First-principles data

According to HISS+SOC, ZrNbAl4 in P6/mmm has a density of states within about 0.4 eV of the Fermi level of 0.575 states/eV per atom and a highest zone-centre vibration of the computed cell of 412.4 cm⁻¹.
At the MACE-MPA-0 (machine-learned potential) level, MnCo3Ni in Cm, no. 8 shows a bulk modulus of 155 GPa.
At the r2SCAN level, AgNaSn2Cl6 in R3, no. 146 shows a lowest optical phonon at the zone centre (negative if imaginary) of 39.40 cm⁻¹.
At the PBEsol level, Ga2AlB2P5 in Cm (remark: without LO-TO splitting) shows a highest zone-center phonon frequency of 686 cm⁻¹.
At the r2SCAN level, K2HOCl in P21/m, no. 11 shows a volume of 21.0 Å³ per atom.
According to PBEsol, Ti2BC in Amm2, no. 38 has a bulk modulus of 250 GPa.
According to PBEsol, MgMoO4 in Cmcm, no. 63 (remark: without LO-TO splitting) has a highest zone-center phonon frequency of 951 cm⁻¹.
At the r2SCAN level, Ba2AuO4 in I4/mmm, no. 139 shows a volume of 16.4 Å³ per atom.